{"formula": "gas-phase silylation Rh(acac)(cod) + SiH4 → Rh(SiH3)(cod) + Hacac", "case": "Hacac: acetylacetone (enol), acac: acetylacetonate, cod: 1,5-cyclooctadiene", "xc": "PW6B95-D3(BJ)//ωB97X-D3(BJ)", "remark": "not checked against measurements", "relative enthalpy ΔH of the singlet TS in step 1 of 2 at 298 K (separated reactants as zero) [kJ mol⁻¹]": 30.4}
{"formula": "gas-phase formation of MoO2(C2H5)Cl and Al(C2H5)2Cl from MoO2Cl2 and Al(C2H5)3 via ligand exchange", "xc": "r2SCAN-D4//ωB97X-D3(BJ)", "remark": "not checked against measurements; DFT didn't confirm the whole path; part of the path wasn't followed, so the barrier may be higher", "ΔH‡(298 K) from separated reactants on the singlet surface [kJ mol⁻¹]": -52.0}
{"formula": "gas-phase ligand exchange MoH2Cp2 + AlCl3 → MoH2CpCl + AlCpCl2", "xc": "PW6B95-D3(BJ)//ωB97X-D3(BJ)", "remark": "not checked against measurements", "relative enthalpy ΔH of the singlet TS in step 2 of 2 at 298 K (separated reactants as zero) [kJ mol⁻¹]": 92.5}
{"formula": "gas-phase reaction RuCp2 + Si(OH)3(Si(OH)3) → Ru(Si(OH)3)Cp + Si(OH)3(cyclo[CHCHCHCHCH])", "case": "second reactant: a molecular model of an oxygen vacancy, which is an Si-Si bond; surface modeled: silica", "xc": "r2SCAN-D4//ωB97X-D3(BJ)", "remark": "not checked against measurements", "relative enthalpy ΔH of the singlet TS in step 1 of 2 at 298 K (separated reactants as zero) [kJ mol⁻¹]": 147.5}
{"formula": "gas-phase reaction SiCl(CH3)3 + Si(NH2)4 → Si(CH3)3(NHSi(NH2)3) + HCl", "case": "second reactant: a molecular model of an amino group; surface modeled: silicon nitride", "xc": "r2SCAN-D4//ωB97X-D3(BJ)", "remark": "not checked against measurements", "relative enthalpy ΔH of the singlet TS in step 2 of 2 at 298 K (separated reactants as zero) [kJ mol⁻¹]": -6.1}
{"formula": "the gas-phase ligand exchange Pt(CH3)3Cp + AlH3 → PtH(CH3)2Cp + AlH2(CH3)", "xc": "PBE0-D3(BJ)//ωB97X-D3(BJ)", "remark": "not checked against measurements", "relative enthalpy ΔH of the singlet TS in step 1 of 2 at 298 K (separated reactants as zero) [kJ mol⁻¹]": 25.7}
{"formula": "the gas-phase reaction SiCl(CH3)3 + Si(NH2)(OSiH3)3 → Si(CH3)3(NHSi(OSiH3)3) + HCl", "case": "second reactant: a molecular model of an amino group on oxide; surface modeled: silicon oxynitride", "xc": "ωB97M-V//ωB97X-D3(BJ)", "remark": "not checked against measurements", "relative enthalpy ΔH of the singlet TS in step 1 of 2 at 298 K (separated reactants as zero) [kJ mol⁻¹]": 72.8}
{"formula": "gas-phase reaction SiCl(CH3)3 + Si(OCH3)(OSiH3)3 → Si(CH3)3(OSi(OSiH3)3) + CH3Cl", "case": "second reactant: a molecular model of a methoxy group; surface modeled: silica", "xc": "PW6B95-D3(BJ)//ωB97X-D3(BJ)", "remark": "not checked against measurements; one step's saddle wasn't found in DFT", "relative enthalpy ΔH of the singlet TS in step 2 of 2 at 298 K (separated reactants as zero) [kJ mol⁻¹]": 212.8}